DFT results

formula & space group & system & functional & result \\
\hline
PbSiC2 & P3m1, trigonal & -1.5% biaxial strain in the (10-10) plane & PW91 & E_strain 6.602 meV atom⁻¹; mean in-plane stress σ_∥ (positive = tensile) -4.963 GPa \\
spinel CuAl5S8 & - & - & PBE+D4 & average volume per atom 17.3 A^3/atom \\
WMoS3Se & P3m1 & - & PBE+D3(BJ) & a 3.182 Å; lattice constant c 12.24 Å; volumetric mass density 7.039 g/cm3; ⟨d_NN⟩ 2.426 Å; shortest S–X distance (X in the first shell) 2.406 Å; largest S–ligand distance in the first coordination shell 2.407 Å \\
RuIrNiSi6 & Imm2 & - & MACE-MPA-0 (machine-learned potential) & bulk modulus 168 GPa \\